First-principles data

Q: What does BEEF-vdW give for Pt3Zn (P4/mmm)?
A: The energy of formation is -0.27 eV per atom.

Q: What does rigid-ion Morse (force field) give for SrMg₃O₄ (Cmmm)?
A: The volume is 11.4 Å³ per atom.

Q: What does SG4 give for W₃Si₅Ge (C2)?
A: The volume is 13.6 Å³ per atom.

Task: estimate the rev-vdW-DF2 result for Sb₂S₂Se (R3̄m) (under an applied pressure of 3 GPa).
Answer: volume 23.6 Å³ per atom